Simulation summary

* Ru(C2H5)(CO)(ads) → Ru(CO)(ads) + C2H5(ads) on Ru(10-15): harmonic transition-state theory on RPBE//rev-vdW-DF2 log10 of the forward rate constant in s⁻¹ (200 °C) 9.0, log10 of the forward rate constant in s⁻¹ (300 °C) 9.6, log10 of the forward rate constant in s⁻¹ (400 °C) 10.0, log10 of the backward rate constant in s⁻¹ (300 °C, per site at unit coverages) 8.0
* H abstraction from adsorbed BH2OC(CH3)(CHC(CH3)(O)), giving BHOC(CH3)(CHC(CH3)(O))* + H*, on Mo(110): harmonic transition-state theory on optB88-vdW//rev-vdW-DF2 (remark: the same calculation in rev-vdW-DF2 missed its lab check on barriers) log10 of the forward rate constant in s⁻¹ (200 °C) 11.5, log10 of the forward rate constant in s⁻¹ (300 °C) 11.9, log10 of the forward rate constant in s⁻¹ (400 °C) 12.3, log10 of the backward rate constant in s⁻¹ (300 °C, per site at unit coverages) 9.0, log10 of the reaction probability per collision from the gas (300 °C) 0.0